Calculated properties

Compound	Functional	Remark	Result
single Ca adatom on a free-standing pristine 1H-MoTe2 monolayer	HSE06+rVV10 on r²SCAN+rVV10 geometries	not checked against measurements; assumes that the spin changes freely	trans-sheet penetration energy barrier measured from the as-landed position 1.65 eV
one Ni atom on free-standing intact monolayer h-BN under 2% biaxial tension	rev-vdW-DF2 on r²SCAN+rVV10 geometries	not checked against measurements	trans-sheet penetration energy barrier measured from the as-landed position 4.99 eV
single Au adatom on suspended graphene containing a H-passivated divacancy, one H on each of its 4 edge atoms	r²SCAN+rVV10	not checked against measurements	trans-sheet penetration energy barrier measured from the as-landed position 2.08 eV
one Pb adatom on unsupported graphene with a hexagonal hexavacancy, one whole carbon ring taken out	RPBE on r²SCAN+rVV10 geometries	not checked against measurements; assumes that the spin changes freely; leaving the opening costs more	trans-sheet penetration energy barrier measured from the as-landed position 0.01 eV
one Zr atom on a free-standing octahedral (1T) SnS2 monolayer missing one S atom from its upper face	HSE06+rVV10 on r²SCAN+rVV10 geometries	not checked against measurements; may not be converged; a trap on the path costs more to leave; from below, a trap on the path costs more to leave; the highest hop lies on one face, not in the crossing	ΔE‡ for downward passage through the sheet, relative to the landing site on the upper face 0.66 eV; through-sheet diffusion barrier from below, starting at the landing site 1.35 eV
one Y atom on free-standing graphene with a single C vacancy whose 3 rim atoms are replaced by N	RPBE on r²SCAN+rVV10 geometries	not checked against measurements; the highest hop lies on one face, not in the crossing; leaving the opening costs more	trans-sheet penetration energy barrier measured from the as-landed position 3.02 eV
single Pb adatom on a free-standing pristine 1T-SnS2 monolayer	rev-vdW-DF2 on r²SCAN+rVV10 geometries	not checked against measurements; may not be converged; the highest hop lies on one face, not in the crossing	trans-sheet penetration energy barrier measured from the as-landed position 1.84 eV
one Pd atom on a free-standing octahedral (1T) TiS2 monolayer missing one S atom from its upper face	rev-vdW-DF2 on r²SCAN+rVV10 geometries	not checked against measurements; assumes that the spin changes freely	ΔE‡ for downward passage through the sheet, relative to the landing site on the upper face 1.09 eV; through-sheet diffusion barrier from below, starting at the landing site 1.10 eV